Calculations on the MnFe6(1 0 0) surface (C2/m, No. 12) (t_film = 10.1 Å) with r2SCAN meta-GGA yield a computed energy gap of 0.00 eV.

Calculations on the monoclinic Ga2O3(0 0 1) surface (t_film = 22.3 Å) with DFT-LDA yield a computed energy gap of 1.26 eV. Experiment gives bulk Ga2O3 (β, C2/m) an optical gap of 4.7 eV (single crystal, (001) face, UV transmission).